Calculated properties

Within PBEsol on HSE06 geometries, As_Ge–N_O in rutile germanium dioxide (P4_2/mnm) (charge +1, spin 1/2, about Cs symmetry, nucleus: Ge with 5 O at 1.86 to 1.88 Å and 1 N at 1.97 Å, 1.97 Å from the atom with the most spin) is found to have a quadrupole coupling eQVzz/h of ⁷³Ge of -11.3 MHz and a net spin on the atom (in its Voronoi cell) of -0.006 electrons.